TlAgF4 (R-3m)
functional: r2SCAN
density: 7.47 g/cm³
energy above competing phases: 6 meV/atom
cohesive energy: 3.15 eV/atom

Li2Mn(CO3)2(O2) (P-1)
functional: r2SCAN+U
volume: 10.0 Å³/atom

Cu3FeGaRh3O9 (P3m1)
functional: r2SCAN+U+rVV10
remark: the magnetic order is undecided
largest atomic moment: 3.60 μB
magnetisation: 0.00 T

Ca2AsI (R-3m)
functional: HSE06
computed band gap: 2.28 eV